- 2×1-reconstructed Si(100) with both atoms of each dimer terminated by one H apiece, reaction Si-H* + MoO2Br2 → Si-Br* + MoHO2Br, lateral cell area: 1.18 nm²: rev-vdW-DF2//r²SCAN+rVV10 (remark: r2SCAN+rVV10 missed its lab check on barriers) activation energy E_a referenced to the adsorbed state 0.96 eV, transition-state energy relative to the separated reactants 0.55 eV
- amorphous SiO2 with 4.1 OH/nm², reaction C5H13O2Si* + H2O → C5H14O3Si + H* at a full inhibitor layer of trimethoxy(propyl)silane (bound by Si(nPr)(OMe)3 + H* → SiC5H13O2* + CH4O; 2.8 per nm²), lateral cell area: 1.45 nm²: r²SCAN+rVV10 (remark: this method missed its lab check on layers' densities and losses; one patch of a glass that a learned potential made; the slab has a lower form) activation energy E_a referenced to the adsorbed state 1.39 eV, transition-state energy relative to the separated reactants 0.93 eV, energy of the adsorbed products relative to the separated reactants 0.16 eV, ΔE, separated reactants → separated products 1.01 eV, product desorption energy 0.84 eV